First-principles data

We ran rev-vdW-DF2 on Si2H6 adsorbed on Si-terminated PtSi(011) (axes b < a < c) precovered with 3.8 CH2CHCH2 per nm² (1.58 nm² cell) and found that its longest Si-H bond length within the adsorbate is 1.50 Å and its Si-Si bond length within the adsorbate is 2.35 Å.